DFT results

rev-vdW-DF2 predicts that Co2ZnSn4 (R-3m) has a density of states within about 0.2 eV of the Fermi level of 0.507 states/eV per atom.

rVV10 predicts that In2SSeTe (Cm) (remark: without LO-TO splitting) has a highest zone-center phonon of 233 cm⁻¹.

EAM (force field) gives CoCu (R-3m) a shear modulus (Hill average) of 57.06 GPa, a Young's modulus (Hill average) of 150.8 GPa, an elastic constant C11 of 246.3 GPa, an elastic constant C12 of 104.1 GPa, an elastic constant C13 of 78.02 GPa and an elastic constant C33 of 255.8 GPa.

r2SCAN+rVV10 gives the (110) facet of ZrIrPdAl (F-43m) (thickness t = 9.0 Å) (remark: doubtful: it includes the strain energy of another functional's geometry) a surface energy of 1.83 J/m².